{"formula": "intermetallic Ni9AlSn2", "sg": "#139", "case": "I4/mmm order with 56% unlike pairs", "xc": "GGA-PBEsol", "net spin moment [μ_B/atom]": 0.04}